Computed values

Pd at the Σ7 (111) twist grain boundary in fcc Cu, most stable site, one solute atom per 1.16 nm² by r²SCAN → shortest Pd-Cu distance from the solute 2.41 Å, Bader charge of the Pd solute -0.38 e, Voronoi volume of the Pd solute 12.7 Å³